Simulation summary

Calculations on an O atom (bonded to 1 In and 2 Ga; 2.90 Å from the defect) at an O vacancy holding one H (charge -1; as H on metal; the missing O was bonded to 2 In and 1 Zn; nearest metals Zn at 1.7 Å, In at 1.7 Å, In at 2.3 Å, Zn at 3.2 Å and In at 3.3 Å) in low-density non-crystalline InGaZnO₄ (mass density 5.53 g/cm³) with HSE06 on r2SCAN geometries (remark: such values missed their lab check; a learned potential made the glass; metals trap two of the electrons, and in HSE06 such forms are almost never as stable as charge +1) yield a ¹⁷O NMR quadrupolar coupling parameter C_Q of 4.17 MHz.
Calculations on C_Se in free-standing monolayer 1T-SnSe₂ with dielectric-dependent range-separated hybrid r2SCAN (remark: depends on the cell's size; the same atoms are lower as another defect; such values missed their lab check) yield a (0/−) CTL above the VBM of 1.78 eV, a (0/−) CTL below the CBM of 0.58 eV and an ε(0/-1) − E_vac of -5.27 eV.
With r2SCAN+rVV10, we obtain for butylphosphonic acid adsorbed on bare W(110) (1.13 nm² cell) an adsorption-induced change in cell dipole moment, positive with the positive end outward of 0.64 e Å, an adsorbate-induced work function shift of -1.03 eV, a ΔE_ZPE of adsorption of -0.01 eV and an entropy of adsorption in the harmonic approximation at 250 °C and 1 bar of -218 J/(mol K).
Calculations on the C(O)-Hᵢ associate in ordered Hf₀.₅Zr₀.₅O₂ (Pc) (polar orthorhombic phase, Hf and Zr in alternate (001) planes, charge +3, at a 3-fold site of O, C1 symmetry, local vibrational mode: the highest of 5, mainly a stretch of C-H) with r2SCAN (remark: the structure may be metastable in r2SCAN) yield a harmonic frequency of 3009 cm⁻¹, a harmonic frequency with the defect's H replaced by D of 2200 cm⁻¹ and a vibrational frequency in the harmonic approximation with the defect's C labelled as ¹³C rather than ¹²C of 3001 cm⁻¹.